DFT results

Compound & Symmetry & System & Functional & Result & measured \\
\hline
monoclinic YAsP$_{4}$ & P2$_{1}$/m & - & r2SCAN & κ$_{L}$ along the highest-κ direction at 300 K (r2SCAN, BTE) 9.21 W m-1 K-1 & - \\
tetragonal CuIn$_{2}$AsS$_{2}$ & I$\bar{4}$m2 & temperature: 300, mass of: S, mass: 75.0 & Boltzmann equation in the hybrid HSE06, with S's mass set to 75 & coherence fraction κ$_{C}$/κ$_{L}$ at 300 K (HSE06 phonon BTE, one element's mass changed) 2.39 %; four-phonon scattering fraction for heat-carrying phonons at 300 K (BTE, HSE06, one element's mass changed) 16.6 %; phonon mean free path at 50% cumulative lattice thermal conductivity at 300 K (BTE, HSE06, one element's mass changed) 172.7 nm; κ$_{lat}$(300 K) along the a axis from the BTE with HSE06 force constants and mass substitution on one element 5.49 W m-1 K-1; BTE-calculated LTC along the b axis at 300 K using the HSE06 hybrid functional with one element assigned a different mass 5.49 W m-1 K-1; κ$_{ph}$ parallel to c at 300 K from the Peierls–Boltzmann equation at the HSE06 level, with one element assigned a different mass 4.79 W m-1 K-1 & - \\
hexagonal Sc$_{3}$GeN$_{2}$ & P6$_{3}$/mmc & - & r2SCAN & modulus of elasticity in shear 109 GPa; modulus of elasticity 263 GPa & - \\
rhombohedral Sc$_{4}$Bi$_{3}$Se & R$\bar{3}$m & - & r2SCAN+rVV10 & average volume per atom 25.1 Å³/atom & - \\
cubic Nb$_{3}$Sb$_{2}$Te$_{5}$ & I$\bar{4}$3m & - & r2SCAN & r²SCAN fraction of the positive part of CTE(300 K) compensated by modes with γ$_{i}$ < 0 0.00 %; orientationally averaged coefficient of linear thermal expansion α$_{L}$ at 300 K from fully quasiharmonic r²SCAN calculations 8.8 10⁻⁶/K; (∂P/∂T)_V (high-T limit, r2SCAN) 2.56 MPa/K & - \\
trigonal Zr$_{3}$Tc$_{2}$Zn & P$\bar{3}$m1 & - & r2SCAN & modulus of elasticity in shear 64 GPa; modulus of elasticity 169 GPa & - \\
monoclinic HfS$_{3}$ & P2$_{1}$/m & (001) surface plane & r2SCAN+D4 & IP 6.24 eV & - \\
orthorhombic MnIn$_{2}$F$_{6}$ & Imma & - & r2SCAN+rVV10 with independent particles and HSE06's gap, at 589 nm & birefringence at 589 nm (if below the direct band gap) 0.064; sub-direct-gap refractive index n(589 nm) 1.60 & - \\
CaCoF6 & R-3 & - & Boltzmann equation in r2SCAN+U & relative contribution of phonon coherences to the lattice thermal conductivity at 300 K (BTE, r2SCAN+U) 20.48 %; average frequency-normalised phonon broadening at 300 K at the r2SCAN+U level 6.2 % & - \\
InAsTe3 & P21/c & - & HSE06 & theoretical E$_{gap}$ 1.08 eV & - \\
4Hc-TaSe$_{2}$ & - & - & vdW-DF3-opt2 & volumetric mass density 8.65 g/cm³; decomposition energy (negative if stable) -54 meV/atom; electronic DOS g(E$_{F}$) 0.87 per eV per atom & TaSe2 (2H, P63/mmc): density 8.66 g/cm³ \\
Sc4GeS3 & Cmmm & (010) surface & r2SCAN & E$_{surf}$ 0.72 J/m² & - \\